PBE predicts that Ba₂PbTi₃O₉ in P4/mmm, #123 (at 5 GPa) has a computed band gap of 1.87 eV.
HSE06@PBE gives K₅AgS₃ in P6̄2m, #189 (+1% biaxial strain in the (0001) plane) a computed band gap of 2.05 eV.
GW (G0W0 from LDA) gives ordered Ge₀.₂₅Si₀.₇₅ in P3m1, #156 (at 2 GPa) a computed band gap of 0.81 eV.
HSE06 predicts that CaCrF₄ in I4/mcm, #140 (spins ferromagnetic) has a computed band gap of 4.40 eV.
PBEsol gives cubic Laves phase Mg₂La a computed band gap of 0.00 eV. Experiment gives Mg2La (Fd-3m) a band gap of 0 eV (C15, a metal, no gap).
PBE predicts that ordered Hf₀.₂₅Zr₀.₇₅O₂ in P4̄m2, #115 (+1.6% biaxial strain in the (001) plane) has a computed band gap of 3.82 eV.
PBEsol gives Te₃MoO₁₂ in P4/m, #83 a computed band gap of 0.86 eV.
GW (G0W0 from PBE) predicts that marcasite ferrous disulfide in Pnnm, #58 (+1.6% uniaxial strain along [001], other dimensions held) has a computed band gap of 0.61 eV.